When orthorhombic ZrCuTlS3 (Cmcm, no. 63) is calculated with DFT (PBE), the E_form is -1.02 eV atom⁻¹.
We ran DFT (r2SCAN) on tetragonal CuAgRbBr4 (P42/mmc, no. 131) and found that its E_form is -0.87 eV atom⁻¹.